DFT results

amorphous SiO2 with 4.1 OH per nm², etch step (*O)2SiF(OH) + HF(g) + NH3(g) → (*O)SiF2(OH) + *OH + NH3(g) (HF breaking the Si-O back bond, with NH3 as the proton's relay), at a site where one Si atom starts bonded to F at 1.59, O at 1.59, O at 1.61, O at 1.63 Å, 1.45 nm² cell by transition-state theory on rev-vdW-DF2//r2SCAN+rVV10 (remark: r2SCAN+rVV10 missed its lab check on barriers; one patch of a glass that a learned potential made; one site of one small amorphous model; the products lie above the transition state; the reference surface relaxed to a lower form; the surface is metastable, as it has a lower form) -> log10 k (k in s⁻¹) at 25 °C, starting from the adsorbed state 2.5, log10 k (k in s⁻¹) at 250 °C, starting from the adsorbed state 6.7, log10 k (k in s⁻¹) at 600 °C, starting from the adsorbed state 9.0
Si(111) with one Cl bonded to every outermost Si atom, etch step Cl(g) → Cl (on the site's own Si), with the surface's Si-Si and Si-Si (the named bond) parted (the first reaction of Cl• near the Si-Si back bond of (*Si)2SiCl2; once the site has reacted with 1 Cl2), 1.15 nm^2 surface supercell by transition-state theory on RPBE//r2SCAN+rVV10 (remark: r2SCAN+rVV10 missed its lab check on barriers; an adsorbed atom starts beneath the surface; another bond may react more easily; includes the strain of a crowded layer; semilocal DFT tends to lower or remove radicals' barriers) -> log10 k (k in s⁻¹) at 25 °C, starting from the adsorbed state 2.8, log10 k (k in s⁻¹) at 250 °C, starting from the adsorbed state 6.8
otherwise clean Si(001)-2×1, with its top layer of Ge, reaction CH(CH3)2* → H* + C3H6(g) (β-hydride elimination; the group's β H atom goes to a surface Ge atom that is two bonds from its site) at the two atoms of one dimer (Ge-CH(CH3)2 and Ge-H), slab area 2.36 nm² per cell by transition-state theory on rev-vdW-DF2//r2SCAN+rVV10 (remark: not checked against measurements; a spin crossing wasn't calculated; a state with two lone dangling bonds may have a lower, spin-polarized form; the products lie above the transition state) -> base-10 logarithm of the rate constant in s⁻¹ for crossing the activation barrier at 400 °C 1.9, base-10 logarithm of the rate constant in s⁻¹ for crossing the activation barrier at 600 °C 4.5, base-10 logarithm of the rate constant in s⁻¹ for crossing the activation barrier at 800 °C 6.2, base-10 logarithm of the rate constant in s⁻¹ for crossing the activation barrier at 1000 °C 7.3